Simulation summary

According to DFT (PBEsol), α-BMo (-0.8% biaxial strain in the (100) plane) (remark: without LO-TO splitting) has a highest Γ-point phonon frequency of 692 cm^-1.
According to r2SCAN meta-GGA, tetragonal Lu2MgO6Si (I4/m) (remark: without LO-TO splitting) has a highest Γ-point phonon frequency of 831 cm^-1.